First-principles data

- Mg$_4$Sc$_6$HfZr intermetallic (space group I4/mmm): SOGGA volume 22.8 Å³ per atom
- WPt$_5$ intermetallic (space group Cmmm), neutral Pt vacancy (site 1 of 3), 36-site supercell, μ_Pt at the Pt-rich limit: r2SCAN+SOC (remark: doubtful: it includes the strain energy of another functional's geometry) formation energy 0.82 eV